First-principles data

MACE-MPA-0+D3(BJ) (machine-learned potential) run on Ba2OSi2Y2 (I4/mmm, tetragonal) finished: softest optical mode frequency at q = 0 (negative if unstable) = 75.14 cm-1
DFT-PBEsol run on CdMoIr2 (P4/mmm) finished: softest optical mode frequency at q = 0 (negative if unstable) = 102.5 cm-1
DFT-PBEsol run on B2IrRuSc (I-4m2, tetragonal) finished: softest optical mode frequency at q = 0 (negative if unstable) = 163.3 cm-1
SevenNet-0 (machine-learned potential) run on Ag5Al4Mg (P4/mmm, tetragonal) finished: softest optical mode frequency at q = 0 (negative if unstable) = 25.92 cm-1